First-principles data

| Crystal | Symmetry | System | Method | Remark | Result | lab value |
|---|---|---|---|---|---|---|
| cubic Ba1 Hf1 O6 Sn1 Sr1 | F-43m | - | HSE06 hybrid DFT | - | E_f -2.86 eV atom⁻¹ | - |
| tetragonal Au1 La1 O1 | P4/nmm | - | HSE06 hybrid DFT | - | computed band gap Eg 0.38 eV | - |
| GdMg2Ru | Cmcm | (041) surface | r2SCAN meta-GGA | - | E_surf 1.00 J/m^2 | - |
| orthorhombic B3 Nb1 Sc1 | Cmcm | - | r2SCAN meta-GGA | - | G 210 GPa; Young's modulus 484 GPa | - |
| Er2PtS | Cmcm | - | r2SCAN meta-GGA | 4f levels left out | computed band gap Eg 0.00 eV | - |
| tetragonal Ca1 Cl4 Cs2 | I4/mmm | - | r2SCAN+rVV10 | - | V/N 34.8 Å³ per atom | - |
| orthorhombic Au1 Pd2 Sc1 | Pmmn | - | r2SCAN+rVV10 | - | density 11.61 g/cc; energy relative to competing phases 59 meV per atom; atomisation energy per atom 5.04 eV atom⁻¹; D(EF) 0.38 per eV per atom | - |
| ZnAl10O16 | Cm | - | r2SCAN meta-GGA | - | magnetic moment per atom 0.00 μ_B/atom | - |
| trigonal Al1 Fe6 Ga2(0001) surface | P-3m1 | slab: large | r2SCAN meta-GGA | - | E_ads(O) from r2SCAN -0.509 eV | - |
| cubic Ag3 Ge3 P6 Sn2(111) surface | I-43m | - | r2SCAN meta-GGA | may be polar | E_surf 0.86 J/m^2 | - |
| hexagonal anhydrous calcium sulfate | P6_222 | - | r2SCAN meta-GGA | - | E_f -2.38 eV atom⁻¹ | formation enthalpy = -340.64 kcal/mol, or -2.4619 eV/atom (α, soluble) |
| tetragonal As2 Ba1 Cu1 Mn1 | I-4m2 | - | r2SCAN meta-GGA | - | V/N 22.1 Å³ per atom | - |
| monoclinic Ga2 O6 Sr3(001) surface | P2_1/c | - | r2SCAN meta-GGA | - | E_surf 0.82 J/m^2 | - |
| triclinic Cu3 H2 Mo2 O10 | P-1 | - | r2SCAN+U | the magnetic order is undecided | magnetic moment per atom 0.18 μ_B/atom | - |
| Na2Ba6Si4O15 | P21/c | - | r2SCAN meta-GGA | - | magnetic moment per atom 0.00 μ_B/atom | - |
| orthorhombic Al2 La3 Zn3 | Cmcm | - | r2SCAN meta-GGA | - | density 5.74 g/cc; energy relative to competing phases 19 meV per atom; atomisation energy per atom 3.35 eV atom⁻¹; D(EF) 0.61 per eV per atom | - |
| Ca7NiMo8O32 | P1 | - | r2SCANh | the magnetic order is undecided | magnetic moment per atom 0.04 μ_B/atom | - |
| rhombohedral elemental antimony | - | - | rev-vdW-DF2 | - | magnetic moment per atom 0.00 μ_B/atom | - |
| AlAsO4 | Cmmm | - | r2SCAN meta-GGA | - | E_f -2.16 eV atom⁻¹ | AlAsO4 (P3121): formation enthalpy = -1431.1 kJ/mol (298.15 K) |
| orthorhombic Ge1 Se6 Si2 | Fdd2 | - | a learned potential, on slabs that it relaxed and DFT didn't | - | mean surface energy γ of the equilibrium morphology (slabs relaxed by ML force field, not by DFT) 0.40 J/m^2; surface area share of the dominant form in the equilibrium morphology (slabs relaxed by ML potential, not DFT) 42 %; equilibrium crystal shape (ECS) flatness (slabs relaxed by ML potential, not DFT) 1.32; Wulff shape elongation (MLIP-relaxed slabs, no DFT relaxation) 1.19; sphericity of the equilibrium crystal shape from slabs relaxed with a machine-learning potential rather than DFT 0.92 | - |
| hexagonal Ba1 Hg2 Pd3 | P6/mmm | - | r2SCAN meta-GGA | - | density 10.88 g/cc; energy relative to competing phases -50 meV per atom; atomisation energy per atom 3.08 eV atom⁻¹; D(EF) 0.28 per eV per atom | - |
| monoclinic O5 Pb2 U1 | P2_1/c | - | r2SCAN+rVV10 | - | bulk modulus B0 87 GPa | - |
| orthorhombic Al1 Co2 Sc2 | Immm | - | r2SCAN meta-GGA | the magnetic order is undecided | magnetic moment per atom 0.00 μ_B/atom | - |
| V36C24N | Pmm2 | no spin | r2SCAN meta-GGA | - | E_f -0.55 eV atom⁻¹ | - |